Computed values

Calculations on CuSnBi in F-43m (at 3 GPa) with GAM yield a lowest optical-branch frequency at the BZ center (negative for an imaginary mode) of 89.24 cm-1.